When DyCo2SiB (P4/mmm) is calculated with DFT (r2SCAN), the bulk modulus is 150 GPa.